LiAlSi2O6 (C2/c), (001) surface, 9.8 Å film by HISS (remark: doubtful: it includes the strain energy of another functional's geometry) -> specific surface energy 1.60 J/m²
Ti3Se4 (C2/m), (010) surface plane, film 5.2 angstroms in thickness by PET-MAD-S 1.6 (machine-learned potential) -> specific surface energy 0.76 J/m²
VMo (P4/nmm), (101) surface, 10.9 Å film by MS-B86bl (remark: doubtful: it includes the strain energy of another functional's geometry) -> specific surface energy 3.10 J/m²
InCu (I4/m), (100) surface plane, film 9.4 angstroms in thickness by HSE06 (remark: doubtful: it includes the strain energy of another functional's geometry) -> specific surface energy 0.81 J/m²